Computed values

At the DFT (r2SCAN) level, LaMg3Ag4 [R-3m, rhombohedral] shows a mean Bader basin volume (La) of 24.8 Å³, a mean Bader basin volume (Mg) of 7.3 Å³ and a mean Bader basin volume (Ag) of 31.2 Å³.
According to r2SCAN+rVV10, Y8SnBi3Te4 [R-3m, rhombohedral] has a mean Bader basin volume (Y) of 17.3 Å³, a mean Bader basin volume (Sn) of 42.5 Å³, a mean Bader basin volume (Bi) of 43.4 Å³ and a mean Bader basin volume (Te) of 42.2 Å³.
According to r2SCAN+rVV10, C12H13N3O4 [Cc, monoclinic] has a mean Bader basin volume (C) of 10.1 Å³, a mean Bader basin volume (H) of 5.3 Å³, a mean Bader basin volume (O) of 16.4 Å³ and a mean Bader basin volume (N) of 10.6 Å³.
According to DFT (r2SCAN), Y2Ru3Si [R-3m, rhombohedral] has a mean Bader basin volume (Y) of 14.4 Å³, a mean Bader basin volume (Ru) of 19.9 Å³ and a mean Bader basin volume (Si) of 15.4 Å³.
According to r2SCAN+rVV10, CHKN4O [P21/c, monoclinic] has a mean Bader basin volume (K) of 20.1 Å³, a mean Bader basin volume (C) of 4.6 Å³, a mean Bader basin volume (O) of 18.3 Å³, a mean Bader basin volume (N) of 13.2 Å³ and a mean Bader basin volume (H) of 2.1 Å³.
According to DFT (r2SCAN), Pd5AuTe [P4/mmm, tetragonal] has a mean Bader basin volume (Pd) of 16.6 Å³, a mean Bader basin volume (Au) of 17.9 Å³ and a mean Bader basin volume (Te) of 19.7 Å³.
At the DFT (r2SCAN) level, KCaCuH4 [P21/m, monoclinic] shows a mean Bader basin volume (K) of 23.1 Å³, a mean Bader basin volume (Ca) of 13.8 Å³, a mean Bader basin volume (Cu) of 17.0 Å³ and a mean Bader basin volume (H) of 11.9 Å³.
According to DFT (r2SCAN), Cu13TiSb3S16 [P-43n, cubic] has a mean Bader basin volume (Cu) of 13.6 Å³, a mean Bader basin volume (Ti) of 9.3 Å³, a mean Bader basin volume (Sb) of 20.1 Å³ and a mean Bader basin volume (S) of 23.3 Å³.
At the r2SCAN+U level, CuPdGaO4 [Imma, orthorhombic] shows a mean Bader basin volume (Cu) of 12.7 Å³, a mean Bader basin volume (Pd) of 11.3 Å³, a mean Bader basin volume (Ga) of 7.0 Å³ and a mean Bader basin volume (O) of 11.2 Å³.
At the r2SCAN+rVV10 level, K2Ge3Br8 [C2/m] shows a mean Bader basin volume (K) of 21.8 Å³, a mean Bader basin volume (Ge) of 17.8 Å³ and a mean Bader basin volume (Br) of 39.0 Å³.
At the DFT (r2SCAN) level, Ba2PdAuAl6 [R-3m, rhombohedral] shows a mean Bader basin volume (Ba) of 28.6 Å³, a mean Bader basin volume (Pd) of 38.6 Å³, a mean Bader basin volume (Au) of 38.6 Å³ and a mean Bader basin volume (Al) of 16.3 Å³.
At the r2SCAN+U level, Bi2MnCrO6 [P1, triclinic] shows a mean Bader basin volume (Bi) of 17.6 Å³, a mean Bader basin volume (Mn) of 8.0 Å³, a mean Bader basin volume (Cr) of 7.7 Å³ and a mean Bader basin volume (O) of 12.1 Å³.
At the r2SCAN+rVV10 level, InSnTe3 [C2/m, monoclinic] shows a mean Bader basin volume (In) of 20.8 Å³, a mean Bader basin volume (Sn) of 22.7 Å³ and a mean Bader basin volume (Te) of 39.8 Å³.
According to DFT (r2SCAN), WFePd14 [P4/mmm, tetragonal] has a mean Bader basin volume (W) of 13.5 Å³, a mean Bader basin volume (Fe) of 10.6 Å³ and a mean Bader basin volume (Pd) of 15.2 Å³.
At the DFT (r2SCAN) level, Y4Ag3In2 [C2/m] shows a mean Bader basin volume (Y) of 17.9 Å³, a mean Bader basin volume (Ag) of 27.7 Å³ and a mean Bader basin volume (In) of 32.4 Å³.
At the DFT (r2SCAN) level, Ti3VSe6 [R-3] shows a mean Bader basin volume (Ti) of 10.0 Å³, a mean Bader basin volume (V) of 11.3 Å³ and a mean Bader basin volume (Se) of 27.5 Å³.
According to r2SCAN+rVV10, Sc3SbTe3 [I4132, cubic] has a mean Bader basin volume (Sc) of 11.9 Å³, a mean Bader basin volume (Sb) of 38.0 Å³ and a mean Bader basin volume (Te) of 41.8 Å³.
At the DFT (r2SCAN) level, NaInGe2O6 [C2/c] shows a mean Bader basin volume (Na) of 7.5 Å³, a mean Bader basin volume (In) of 12.0 Å³, a mean Bader basin volume (Ge) of 8.1 Å³ and a mean Bader basin volume (O) of 14.8 Å³.
According to r2SCAN+rVV10, BaPdSe2 [Cmcm] has a mean Bader basin volume (Ba) of 27.5 Å³, a mean Bader basin volume (Pd) of 22.1 Å³ and a mean Bader basin volume (Se) of 31.4 Å³.
At the DFT (r2SCAN) level, IrNb3S6 [P6322, hexagonal] shows a mean Bader basin volume (Ir) of 15.6 Å³, a mean Bader basin volume (Nb) of 13.1 Å³ and a mean Bader basin volume (S) of 19.7 Å³.
At the r2SCAN+rVV10 level, PbUBr6 [C2/c] shows a mean Bader basin volume (Pb) of 25.1 Å³, a mean Bader basin volume (U) of 20.0 Å³ and a mean Bader basin volume (Br) of 40.5 Å³.
According to r2SCAN+U, Ag3PuCl6 [R-3] has a mean Bader basin volume (Ag) of 19.9 Å³, a mean Bader basin volume (Pu) of 20.6 Å³ and a mean Bader basin volume (Cl) of 29.7 Å³.
At the r2SCAN+U level, MnFeO3 [Ibca, orthorhombic] shows a mean Bader basin volume (Mn) of 8.5 Å³, a mean Bader basin volume (Fe) of 7.8 Å³ and a mean Bader basin volume (O) of 12.1 Å³.
At the DFT (r2SCAN) level, SrPd2In2 [C2/m, monoclinic] shows a mean Bader basin volume (Sr) of 20.4 Å³, a mean Bader basin volume (Pd) of 25.0 Å³ and a mean Bader basin volume (In) of 24.8 Å³.